First-principles data

transition-state theory on HSE06-D3(BJ)//r2SCAN+rVV10 gives the reaction O-H* + Mo(NtBu)2(NMe2)2 → O-Mo(NtBu)2(NMe2)* + HNMe2 (Mo(NtBu)2(NMe2)2 = bis(tert-butylimido)bis(dimethylamido)molybdenum) on methylated amorphous SiO2 (a model of SiOCH), with 2.8 Si-CH3 and 1.4 OH per nm² (1.45 nm² cell, gas at 10 Pa) (remark: not checked against measurements; one patch of a glass that a learned potential made; the slab may have a lower form) an Arrhenius activation energy of the gaseous product's desorption step, 250 °C of 0.62 eV and a log10 of the desorption rate constant of the gaseous product in s⁻¹ at 250 °C of 12.3.
DD-PBE0 on HSE06 geometries gives a C_Al-V_Al pair in alpha-aluminum(III) oxide (charge -1, spin 1/2, about C1 symmetry, nucleus: Al with 6 O at 1.89 to 1.95 Å, part of the defect, 5.84 Å from the atom with the most spin) an aluminum-27 nuclear quadrupole coupling eQV_zz/h of 4.01 MHz and a local spin population from Voronoi analysis of 0.000 electrons.
transition-state theory on r2SCAN+rVV10 gives tricarbonyl(trimethylenemethane)ruthenium adsorbed on a full inhibitor layer of trimethoxy(propyl)silane (bound by Si(nPr)(OMe)3 + H* → SiC5H13O2* + CH4O; 2.5 per nm²) on non-crystalline HfO2 with 6.7 surface OH groups per square nanometer (cell footprint 1.19 nm², gas pressure set to 10 Pa) (remark: not checked against measurements; one patch of a glass that a learned potential made; with estimated vibrations) a log10 of the equilibrium fractional coverage by the intact molecule at 250 °C, ignoring reactions of -9.3.
RPBE on rescaled PBEsol geometries gives a free-standing (110) slab, 0.8 nm thick, of cobalt monoaluminide (CoAl) (Pm-3m) (thickness: 4 atomic layers, top-side adsorbate: ordered O at 8.9 atoms/nm², temperature: 300 K, transport direction: [1-10]) (remark: not checked against measurements) a Sharvin conductance per unit width of 3.73 G₀/nm, a ballistic electrical conductance divided by cross-section area of 0.356 ×10¹⁵ S/m², a ballistic conductance per unit area relative to bulk of 0.849, an electrical conductivity normalized to the bulk value for the same constant relaxation time of 0.329 and a ballistic conductance ratio G/G_clean (same crystallographic direction) of 0.648.